Simulation summary

According to r2SCAN+rVV10, the 1L-phosphorene/niobium diselenide interface has an unrelaxed separation energy per unit area of 0.324 J/m^2, an interfacial spacing of 3.382 Å, a work function Φ of the contact of 5.756 eV and a shift of the vacuum level caused by the 2D overlayer of -0.499 eV.
At the r2SCAN+rVV10 level, cubic rubidium chloride (100) on top of rock-salt magnesium oxide (100) shows a work of interfacial separation of 0.27 J/m^2, a minimum interfacial distance of 3.09 Å and an interfacial dipole of -0.18 eV.
According to r2SCAN+rVV10 with HSE06 band edges, cubic cobalt aluminate (110) deposited on palmierite-type barium orthovanadate (01-12) has a valence band offset Ev(CoAl2O4) − Ev(Ba3V2O8) of 2.04 eV and a conduction band offset Ec(CoAl2O4) − Ec(Ba3V2O8) of 1.79 eV.
At the HSE06 with spin–orbit coupling level, the gallium arsenide/Al0.0625Ga0.9375As0.75P0.25 interface, pseudomorphic on GaAs(110) shows a conduction band offset Ec(Al0.0625Ga0.9375As0.75P0.25) − Ec(GaAs) of 0.110 eV, a valence band offset Ev(GaAs) − Ev(Al0.0625Ga0.9375As0.75P0.25) of 0.118 eV, a calculated band gap Eg of GaAs of 1.304 eV and a calculated band gap Eg of Al0.0625Ga0.9375As0.75P0.25 of 1.532 eV.